| Crystal | Symmetry | Theory | Result |
|---|---|---|---|
| sodium indium antimonide Na3InSb2 | P2_1/c | r2SCAN+rVV10 | electron mass (along b) 0.39 m_e; electron mass (at 15° from a) 0.48 m_e; electron mass (at 15° from the normal to the ab plane) 0.87 m_e |
| Cs2As2OF10 | P2_1/m | r2SCAN | electron mass (at 8° from the normal to the ab plane) 0.87 m_e; electron mass (at 8° from a) 1.1 m_e; electron mass (along b) 1.1 m_e |
| CaIn2As2O7 | R32 | r2SCAN | electron mass (in the ab plane) 1.0 m_e; electron mass (along c) 1.0 m_e |
| thallium manganese chloride Tl2Mn3Cl8 | C2/m | r2SCAN+U+rVV10 | electron mass (at 29° from the normal to the ab plane) 4.4 m_e; electron mass (along b) 5.6 m_e; electron mass (at 9° from [10−1]) 6.3 m_e |
| KNi(SO4)F | Pna2_1 | r2SCAN+U | electron mass (along a) 0.97 m_e |
| Mn3Ga2Br8 | C2/m | r2SCAN+U+rVV10 | electron mass (at 18° from [101]) 0.87 m_e; electron mass (along b) 1.6 m_e; electron mass (at 25° from [10−1]) 3.6 m_e |
| CaCl2F2 | C2/m | r2SCAN+rVV10 | electron mass (at 10° from [101]) 1.3 m_e; electron mass (along b) 4.4 m_e; electron mass (at 23° from a) 12 m_e |
| SrUVO6 | P312 | r2SCAN+U | electron mass (in the ab plane) 3.5 m_e; electron mass (along c) 10 m_e |
| magnesium titanium palladium antimonide MgTiPd2Sb2 | I-42d | r2SCAN | electron mass (in the ab plane) 0.91 m_e; electron mass (along c) 12 m_e |
| bismuth americium tin oxide BiAm3Sn4O14 | R-3m | r2SCAN | electron mass (in the ab plane) 10 m_e; electron mass (along c) 4.1 m_e |
| C6H2F4 | C2/c | r2SCAN+rVV10 | electron mass (at 19° from the normal to the bc plane) 1.5 m_e; electron mass (at 19° from c) 2.4 m_e; electron mass (along b) 17 m_e |
| KAuPSe2S | C2/m | r2SCAN+rVV10 | electron mass (along b) 0.18 m_e; electron mass (along c) 0.43 m_e; electron mass (normal to the bc plane) 1.1 m_e |
| cesium aluminum arsenide Cs3AlAs2 | P2_1/c | r2SCAN+rVV10 | electron mass (along b) 0.28 m_e; electron mass (at 5° from the normal to the ab plane) 0.30 m_e; electron mass (at 5° from a) 0.41 m_e |
| GaTa(PO4)2(SO4) | Cc | r2SCAN | electron mass (along c) 2.6 m_e; electron mass (along b) 4.0 m_e; electron mass (normal to the bc plane) 39 m_e |
| CaMnP2O7 | P-1 | r2SCAN+U | electron mass (at 23° from the normal to the ac plane) 0.49 m_e; electron mass (at 14° from a) 0.52 m_e; electron mass (at 28° from c) 0.57 m_e |
| Ba2MgFe2B2P4O18 | P1 | r2SCAN+U | electron mass (at 4° from a) 7.5 m_e; electron mass (at 3° from c) 22 m_e |